Calculated properties

| crystal | symmetry | case | theory | remark | wind effective charge–resistivity product K for current along the hop direction (negative if the atom is pushed with the electrons) [μΩ cm] |
|---|---|---|---|---|---|
| columbium | Im-3m | vacancy-mediated jump of one Pd solute atom into an adjacent vacant Nb site, jump distance 2.86 Å, fractional displacement (0.5, 0.5, 0.5) | RPBE + a wind-force scattering model | the same calculation in r2SCAN missed its lab check; its sign is often wrong in transition metals | 44 |
| elemental tantalum | Im-3m | vacancy-mediated jump of one Ir solute atom into an adjacent vacant Ta site, jump distance 2.86 Å, fractional displacement (0.5, 0.5, 0.5) | RPBE + a wind-force scattering model | the same calculation in r2SCAN missed its lab check; its sign is often wrong in transition metals | 68 |
| dinickel silicide | Pnma | exchange of a host Ni atom with a neighboring Ni vacancy, migration path of length 2.54 Å and fractional vector [-0.5, 0, -0.09] within one Ni sublattice, Wyckoff position 4c, closest neighbor Si at 2.32 Å | LAK + a wind-force scattering model | the same calculation in r2SCAN missed its lab check; its sign is often wrong in transition metals | -163 |
| iridium | Fm-3m | vacancy-mediated jump of one Ge solute atom into an adjacent vacant Ir site, jump distance 2.72 Å, fractional displacement (0, 0.5, 0.5) | PBEsol + a wind-force scattering model | the same calculation in r2SCAN missed its lab check; its sign is often wrong in transition metals | 41 |